parallel bilayer of GaSe-type AlS on PtS2 in AbC AbbA stacking, bottom-up stacking notation, uppercase anions, strained into a commensurate 1×1 cell
functional: rev-vdW-DF2
remark: not checked against measurements
theoretical energy gap: 1.5 eV

orthorhombic antipolar Hf0.25Zr0.75O2 (space group No. 61, Pbca) containing strontium on 3.12% of its cation sites and charge-balancing oxygen vacancies on 1.56% of its O sites, zero pressure, one Zr24Hf7SrO63 SQS
functional: HSE06 on r2SCAN+rVV10 geometries
remark: not checked against measurements
theoretical energy gap (counting any defect levels): 5.4 eV

polar orthorhombic (Pca21) HfO2 with Sc on 12.5% of the cation sites and compensating vacancies on 3.12% of the O sites, (111) film at -2% biaxial strain, one quasi-random Hf28Sc4O62 cell, uniform polarization reversal with oxygen crossing the cation planes, through Pbcm
functional: HSE06 on r2SCAN+rVV10 geometries
remark: includes an atom's hop to another site
theoretical energy gap (at the transition state): 5.0 eV

bilayer of α-In2Se3-type In2Te3 (fourfold side up) on α-In2Se3-type In2Te3 (fourfold side down) in AbBcA CaBbC stacking, stacking sequence read from the bottom up, capital letters denote anions
functional: optB86b-vdW
remark: not checked against measurements; a layer's own planes slip at some shifts, so it may keep its form only by symmetry
theoretical energy gap: 0.4 eV

SnS-structured monolayer SnGeSSe with Ge and S uppermost and Sn and Se lowermost, initialized with a polar distortion and relaxed
functional: HSE06 on r2SCAN+rVV10 geometries
remark: not checked against measurements
theoretical energy gap: 1.7 eV

polar orthorhombic (Pca21) HfO2 with Y on 12.5% of the cation sites and Mo on 6.25% of the cation sites, stress-free, one quasi-random Hf26Y4Mo2O64 cell, uniform polarization reversal with the polar and spacer layers swapping roles
functional: HSE06 on r2SCAN+rVV10 geometries
remark: another path to the same state is lower
theoretical energy gap (at the transition state): 3.4 eV

wurtzite GaN with Be on 25% of the cation sites and Si on 25% of the cation sites, stress-free, one quasi-random Ga24Be12Si12N48 cell
functional: HSE06 on r2SCAN+rVV10 geometries
remark: this method missed its lab check
theoretical energy gap (counting any defect levels): 4.1 eV

B1-phase ZnO with Li occupying 8.33% and B occupying 8.33% of cation sites, zero pressure, one Zn40Li4B4O48 SQS
functional: HSE06 on r2SCAN+rVV10 geometries
remark: this method missed its lab check
theoretical energy gap (counting any defect levels): 3.1 eV

perovskite CaTiO3 with 1 Bi and 1 K for Ca per 8 formula units, most stable arrangement identified, unstressed, Pmm2 (No. 25)
functional: HSE06 on r2SCAN+rVV10 geometries
remark: not checked against measurements; functionals give different space groups
theoretical energy gap: 3.7 eV

polar orthorhombic (Pca21) ZrO2 with Ho on 18.8% of the cation sites and compensating vacancies on 4.69% of the O sites, stress-free, one quasi-random Zr26Ho6O61 cell
functional: DFT-PBEsol
remark: not checked against measurements; the polar phase is strongly distorted; a more distorted form of the stress-free polar phase is lower; 4f levels left out
theoretical energy gap (counting any defect levels): 3.5 eV

Al/Ta co-doped orthorhombic Pbcn Hf0.5Zr0.5O2 with 6.25% Al and 6.25% Ta on the cation sites, on a (001) polar-phase template at 0% epitaxial strain, in its own energetically favored orientation, one Hf14Zr14Al2Ta2O64 quasirandom configuration
functional: HSE06 on r2SCAN+rVV10 geometries
remark: not checked against measurements
theoretical energy gap (counting any defect levels): 5.6 eV

single-layer SnS-type Pb2SeTe with upper Pb/Se and lower Pb/Te atoms, initialized with a polar distortion and relaxed
functional: r2SCAN+rVV10
remark: not checked against measurements
theoretical energy gap: 1.3 eV

polar o-HfO2 with 12.5% of the cations replaced by Ti, (111) film, in-plane biaxial strain -2%, a single quasi-random Hf28Ti4O64 configuration, best (lowest) unconstrained path found for reversing P in 32 f.u.
functional: HSE06 on r2SCAN+rVV10 geometries
theoretical energy gap (at the transition state): 4.7 eV

wurtzite AlN with Mg on 8.33% of the cation sites and Zr on 8.33% of the cation sites, (0001) film at +3% biaxial strain, one quasi-random Al40Mg4Zr4N48 cell, lowest unconstrained path found for polarization reversal in 48 formula units
functional: HSE06 on r2SCAN+rVV10 geometries
theoretical energy gap (at the transition state): 3.4 eV

6-layer stack of BN in Ab Bc Ab Bc Ca Ab stacking, stacking sequence read from the bottom up, capital letters denote anions
functional: DFT (LDA)
remark: not checked against measurements
theoretical energy gap: 3.9 eV

wz-ZnO:Na,In with 4.17% Na and 4.17% In as percentages of all cation sites, no applied stress, one quasirandom Zn44Na2In2O48 supercell, lowest-energy route found for polarity inversion of 48 f.u., path unconstrained
functional: HSE06 on r2SCAN+rVV10 geometries
theoretical energy gap (at the transition state): 2.4 eV